DFT results

- MgS2 (R-3m): r²SCAN computed band gap 1.36 eV
- MoO4Pb (Cmcm, No. 63): HSE computed band gap 4.39 eV